{"compound": "the gas-phase dissociation GeMe2F⁻ → GeMeF + CH3⁻", "method": "ωB97M-V//ωB97X-D3(BJ)", "remark": "not checked against measurements", "dissociation energy at 0 K [eV]": 3.30}
{"compound": "the gas-phase dissociative electron attachment e⁻ + Ga(NEtMe)3 → Ga(NEtMe)2 + NEtMe⁻", "method": "B2GP-PLYP-D3(BJ)//ωB97X-D3(BJ)", "remark": "not checked against measurements", "thermochemical threshold energy at 0 K [eV]": 2.62}
{"compound": "AlHMe2 adsorbed on bare cubic TaN(100), distorted", "system": "coverage 0.65 per nm², intact", "method": "r²SCAN+rVV10", "remark": "the thin slab distorts; the surface is metastable, as it has a lower form", "net Bader charge on the adsorbate [e]": 0.18, "work function change on adsorption [eV]": -0.04}
{"compound": "freestanding (100)-oriented Hf0.5Zr0.5O2 thin film 6 cation layers thick, cut from the ferroelectric orthorhombic Pca2_1 phase", "system": "polar axis c, Hf and Zr in alternate planes, with 1 HCl taken up on each face per 26 Å² cell", "method": "one-shot HSE06 on r²SCAN+rVV10 orbitals and geometries", "remark": "this method missed its lab check; sensitive to the arrangement of H; the k-mesh can miss a band edge", "ionisation energy (from the bulk band edge, polarization's positive face) [eV]": 9.09, "ionisation energy (from the bulk band edge, polarization's negative face) [eV]": 9.31}
{"compound": "adsorbed Al(C2H5)3 on the aluminum-terminated (001) surface of θ-phase CuAl2 already carrying 6.2 C2H5 per square nanometer", "system": "1.46 nm² cell", "method": "rev-vdW-DF2", "remark": "this method missed its lab check on clean surfaces; the surface itself rearranges", "adsorption energy (negative if bound) [eV]": -0.62}
{"compound": "(Y,Sc):HfO2, tetragonal P42/nmc, 6.25% Y plus 6.25% Sc cation-site substitution with compensating vacancies on 3.12% of O sites", "system": "stress-free, one quasi-random Hf28Y2Sc2O62 cell", "method": "r²SCAN+rVV10", "remark": "not checked against measurements; the tetragonal cell is distorted, and is tetragonal only on average", "Hill bulk modulus [GPa]": 219, "Hill shear modulus [GPa]": 85}
{"compound": "freestanding (001)-oriented ZrO2 thin film 12 cation layers thick, cut from the ferroelectric orthorhombic Pca2_1 phase", "system": "polar axis c, 1×2 cell, with 1 × (O²⁻ added on the positive face and O²⁻ taken off on the negative face) per 53 Å² cell", "method": "one-shot HSE06 on r²SCAN+rVV10 orbitals and geometries", "remark": "this method missed its lab check; the k-mesh can miss a band edge", "ionisation energy (from the bulk band edge, polarization's positive face) [eV]": 8.18, "ionisation energy (from the bulk band edge, polarization's negative face) [eV]": 8.41}
{"compound": "orthorhombic copper monotelluride", "system": "r2SCAN structure, axes a < b < c", "method": "r²SCAN + Boltzmann transport with a constant relaxation time", "remark": "this method missed its lab check on Hall coefficients for a constant mean free path; without dispersion, so weakly bound layers or chains may lie too far apart; the lattice has imaginary phonons at 295 K in one or more functionals; so anisotropic that a polycrystal's value can lie far from the mean; numerically unsure, as it hardly conducts in one direction", "ordinary weak-field Hall coefficient at 295 K (negative if electron-like) (field along a) [×10⁻¹⁰ m³/C]": -3.90, "ordinary weak-field Hall coefficient at 295 K (negative if electron-like) (field along b) [×10⁻¹⁰ m³/C]": -4.31, "ordinary weak-field Hall coefficient at 295 K (negative if electron-like) (field along c) [×10⁻¹⁰ m³/C]": 1.20, "ordinary weak-field Hall coefficient at 295 K (negative if electron-like) (averaged over directions) [×10⁻¹⁰ m³/C]": -2.34}
{"compound": "a Si dangling bond (backed by two Si and one O) with P in place of the Si near the interface of Al2O3 on Si(001)", "system": "0.6 Å into the Si from interface 2, the lower (001) face of Si against Al2O3", "method": "hybrid DFT (HSE06)", "remark": "one site in one model", "net spin moment (charge state 0) [μB]": 0.00, "length of the P atom's shortest bond, to O (charge state 0) [Å]": 1.656, "intrinsic atomic orbital (IAO) charge of the P atom (charge state 0) [e]": 0.34}
{"compound": "gaseous LaCl3", "system": "name: lanthanum trichloride", "method": "binary-encounter-Bethe (BEB) theory on Hartree-Fock orbitals with an ωB97M-V threshold", "remark": "not checked against measurements; Hartree-Fock's electronic state may differ from DFT's", "total electron-impact ionization cross section at 100 eV [Å²]": 13.7, "total electron-impact ionization cross section at 200 eV [Å²]": 10.6, "total electron-impact ionization cross section at 500 eV [Å²]": 6.03, "total electron-impact ionization cross section at 1000 eV [Å²]": 3.61}
{"compound": "Si0.5Ge0.5(100)-(2×1), with one Cl on each dimer atom", "system": "etch step Cl2(g) → Cl (held as an anion, near the surface but with no covalent bond to it) + Cl (on the site's own Si and its neighbour Ge), with the surface's Si-Ge (the named bond) parted (the first reaction of Cl2 near the Si-Ge dimer bond of (*Ge)(*GeCl)(*Si)SiCl), 1.22 nm² cell", "method": "RPBE//r²SCAN+rVV10", "remark": "not checked against measurements; one random arrangement of the alloy", "adsorption energy before reaction (negative if bound) [eV]": 0.12, "reaction energy (from the separated reactants to the product) [eV]": 0.70}
{"compound": "amorphous Si3N4 with surface densities of 4.3 NH2 and 4.3 NH per nm²", "system": "reaction [CO2]H* + RuO4 → [CO2]ORuO2(OH)* at a full inhibitor layer of HCOOH (bound by HCOOH + NH2* → CHO2* + NH3; 4.3 per nm²), less one molecule per cell,, 1.16 nm² cell", "method": "rev-vdW-DF2//r²SCAN+rVV10", "remark": "not checked against measurements; its edge-sharing tetrahedra may be unusually reactive; one patch of a glass that a learned potential made; the slab has a lower form", "transition-state energy (relative to the separated reactants) [eV]": 0.17, "activation barrier (from the adsorbed state) [eV]": 0.69, "reaction energy (from the separated reactants to the adsorbed products) [eV]": -1.65}